Simulation summary

r2SCAN+rVV10 gives the point defect V_Hf⁰ in Hf3PdSb2Zr3 in No. 157 (27-atom host supercell, chemical potentials taken from the elemental phases) (remark: doubtful: it includes the strain energy of another functional's geometry) an E_f of 2.6 eV.

r2SCAN+SOC gives the point defect V_Ti⁰ in C5NbTa2Ti2 in No. 166 (40-atom host supercell, chemical potentials taken from the elemental phases) an E_f of 7.4 eV.

PET-MAD-S 1.6 (machine-learned potential) gives the point defect V_Ag⁰ (5-fold site) in Ag3AlSn4Sr2 in No. 115 (30-atom host supercell, chemical potentials taken from the elemental phases) an E_f of 0.3 eV.

DFT-PBEsol predicts that a neutral Li vacancy in Li2CdGe in Fm-3m (32-atom cell, from the pure elements) (remark: doubtful) has an E_f of 1.0 eV.